WAcN₃ [R3c]
functional: r2SCAN meta-GGA
mean electron effective mass: 0.76 electron masses

RhH₂Cl₆ [C2/c]
functional: r2SCAN+rVV10
mean electron effective mass: 16.00 electron masses

FeNd₄OS₆ [P6₃mc]
functional: r2SCAN meta-GGA
mean electron effective mass: 5.10 electron masses

C₂H₇BF₄N₄O [P2₁/c]
functional: r2SCAN+rVV10
mean electron effective mass: 25.00 electron masses

RbNdS2 [R-3m]
functional: r2SCAN+rVV10
mean electron effective mass: 0.56 electron masses

NbTlNa₂S₄ [Fmm2]
functional: r2SCAN+rVV10
mean electron effective mass: 1.50 electron masses

lithiotantite (Ta₃LiO₈)
functional: r2SCAN meta-GGA
mean electron effective mass: 2.70 electron masses

BaHg₂B₂O₆ [P1̄]
functional: r2SCAN meta-GGA
mean electron effective mass: 0.78 electron masses

WCoSrO₆ [C2]
functional: r2SCAN+U
mean electron effective mass: 16.00 electron masses

C₂₄H₁₄O [P2₁]
functional: r2SCAN+rVV10
mean electron effective mass: 6.30 electron masses

Tl₅Se₂Br [I4/mcm]
functional: r2SCAN+rVV10
mean electron effective mass: 0.24 electron masses

CsPbNpTe3 [P21/m]
functional: r2SCAN+rVV10
mean electron effective mass: 0.36 electron masses

SiPI [Pca21]
functional: r2SCAN+rVV10
mean electron effective mass: 0.75 electron masses

VBr2·2H2O [C2/m]
functional: r2SCAN+U+rVV10
mean electron effective mass: 1.70 electron masses

IrSbSe [Pca21]
functional: r2SCAN meta-GGA
mean electron effective mass: 0.71 electron masses

Sr₂PbO₈H₈ [P2₁/c]
functional: r2SCAN meta-GGA
mean electron effective mass: 0.66 electron masses

RbGeBrF₂ [P2₁/m]
functional: r2SCAN+rVV10
mean electron effective mass: 1.10 electron masses

RuO₄ [C2/c]
functional: r2SCAN+rVV10
mean electron effective mass: 2.60 electron masses

Zn₂K₄GeSi [Amm2]
functional: r2SCAN meta-GGA
mean electron effective mass: 0.77 electron masses

BiPO₄ [P2₁/m]
functional: r2SCAN meta-GGA
mean electron effective mass: 0.67 electron masses

Tutton salt K₂Mg(SeO₄)₂·6H₂O
functional: r2SCAN meta-GGA
mean electron effective mass: 0.65 electron masses

C₅H₂Cl₃N [P2₁/c]
functional: r2SCAN+rVV10
mean electron effective mass: 3.10 electron masses

Al₇Tl₃S₁₂ [P2₁]
functional: r2SCAN meta-GGA
mean electron effective mass: 2.20 electron masses

ThSrAs₂ [R3̄m]
functional: r2SCAN+rVV10
mean electron effective mass: 0.29 electron masses

CsPbAsBr6 [P312]
functional: r2SCAN+rVV10
mean electron effective mass: 1.00 electron masses

Na2BaInF8 [P2/m]
functional: r2SCAN meta-GGA
mean electron effective mass: 25.00 electron masses

Cu2CoGeSe4 [Pmn21]
functional: r2SCAN meta-GGA
mean electron effective mass: 2.50 electron masses

Bi₂CmO₄At [P4/mmm]
functional: r2SCAN meta-GGA
mean electron effective mass: 0.18 electron masses

NpRbCsO₄ [I4mm]
functional: r2SCAN meta-GGA
mean electron effective mass: 2.30 electron masses

MnKRbO₄ [Pnma]
functional: r2SCAN+U
mean electron effective mass: 4.30 electron masses

K₆HF₅ [C2/m]
functional: r2SCAN meta-GGA
mean electron effective mass: 1.80 electron masses

Rb3MoO4 [Pmn21]
functional: r2SCAN+U+rVV10
mean electron effective mass: 0.65 electron masses